LAK on r²SCAN geometries run on amorphous In-Ga-Zn oxide (In:Ga:Zn = 3:2:1), In atom (bonded to 5 O; to 6 O without the defect; 2.30 Å from the defect) at interstitial H (charge -1; as a hydroxyl; nearest metals Ga at 2.3 Å, In at 2.3 Å, In at 2.6 Å, In at 2.9 Å and Ga at 2.9 Å) (remark: such values missed their lab check, which had only other elements; a learned potential made the glass; it may ionize in a larger cell; metals trap two of the electrons, and in HSE06 such forms are almost never as stable as charge +1) finished: ¹¹⁵In quadrupolar coupling constant C_Q = -212 MHz
HSE06 on r²SCAN geometries run on amorphous In-Ga mixed oxide with a molar In-to-Ga ratio of 1:2, In atom (with a share of the trapped electrons; neighbours O at 2.12, 2.18, 2.20 and 2.26 Å; nearest metal In at 2.92 Å; 3.71 Å from the defect) at interstitial H (charge -1; as a hydroxyl; nearest metals In at 2.5 Å, In at 2.5 Å, In at 2.5 Å, Ga at 2.9 Å and Ga at 3.1 Å) (remark: such values missed their lab check, which had only other elements; a learned potential made the glass; metals trap two of the electrons, and in HSE06 such forms are almost never as stable as charge +1; includes a lasting rearrangement of the glass) finished: ¹¹⁵In quadrupolar coupling constant C_Q = -209 MHz, EFG tensor asymmetry = 0.77
LAK on r²SCAN geometries run on non-crystalline In–Ga–Zn oxide with [In]:[Ga]:[Zn] = 10:1:1, In atom (bonded to 6 O; 2.60 Å from the defect) at an O vacancy holding two H (charge +2; as one H on metal and a hydroxyl; the missing O was bonded to 2 In and 1 Ga; nearest metals Ga at 1.8 Å, In at 2.0 Å, In at 2.3 Å, In at 3.2 Å and In at 3.5 Å) (remark: such values missed their lab check, which had only other elements; a learned potential made the glass) finished: ¹¹⁵In quadrupolar coupling constant C_Q = -113 MHz
r2SCAN run on amorphous In-Ga oxide (In:Ga = 2:1), In atom (bonded to 6 O; 3.46 Å from the defect) at interstitial H (charge +1; as a hydroxyl; nearest metals Ga at 2.6 Å, In at 2.7 Å, In at 2.8 Å, In at 2.8 Å and Ga at 3.1 Å) (remark: such values missed their lab check, which had only other elements; a learned potential made the glass) finished: ¹¹⁵In quadrupolar coupling constant C_Q = 303 MHz, EFG tensor asymmetry = 0.66
LAK on r²SCAN geometries run on amorphous In-Zn oxide (In:Zn = 5:1), In atom (bonded to 5 O at 2.11 to 2.28 Å), defect-free, quenched sample 3 (remark: such values missed their lab check, which had only other elements; a learned potential made the glass) finished: ¹¹⁵In quadrupolar coupling constant C_Q = 301 MHz
r2SCAN run on amorphous In-Ga oxide (In:Ga = 3:1), In atom (bonded to 6 O; 3.39 Å from the defect) at an O vacancy holding two H (charge 0; as two H on metals; the missing O was bonded to 3 In and 1 Ga; nearest metals Ga at 2.1 Å, In at 2.2 Å, In at 2.2 Å, In at 2.3 Å and In at 3.6 Å) (remark: such values missed their lab check, which had only other elements; a learned potential made the glass) finished: ¹¹⁵In quadrupolar coupling constant C_Q = 241 MHz, EFG tensor asymmetry = 0.54
HSE06 on r²SCAN geometries run on amorphous In-Zn mixed oxide with a molar In-to-Zn ratio of 1:2, In atom (bonded to 5 O; to 6 O without the defect; 2.47 Å from the defect) at an O vacancy (charge +2; the missing O was bonded to 1 In and 3 Zn; nearest metals Zn at 1.8 Å, In at 2.5 Å, Zn at 2.5 Å, Zn at 2.6 Å and In at 3.3 Å) (remark: such values missed their lab check, which had only other elements; a learned potential made the glass; includes a lasting rearrangement of the glass) finished: ¹¹⁵In quadrupolar coupling constant C_Q = 85 MHz
r2SCAN run on non-crystalline In–Ga–Zn oxide with [In]:[Ga]:[Zn] = 2:1:3, In atom (with a share of the trapped electrons; neighbours O at 2.12, 2.14, 2.14 and 2.25 Å; nearest metal In at 3.18 Å; 2.01 Å from the defect) at an O vacancy (charge 0; the missing O was bonded to 3 In; nearest metals In at 1.9 Å, In at 2.0 Å, In at 2.6 Å, Ga at 2.7 Å and Ga at 3.2 Å) (remark: such values missed their lab check, which had only other elements; a learned potential made the glass; the sign means little, as η is near 1) finished: ¹¹⁵In quadrupolar coupling constant C_Q = 74 MHz, EFG tensor asymmetry = 0.95
r²SCAN with semicore states run on amorphous In-Ga-Zn oxide (In:Ga:Zn = 3:1:1), In atom (bonded to 5 O at 2.07 to 2.28 Å), defect-free, quenched sample 5 (remark: such values missed their lab check, which had only other elements; a learned potential made the glass) finished: ¹¹⁵In quadrupolar coupling constant C_Q = 199 MHz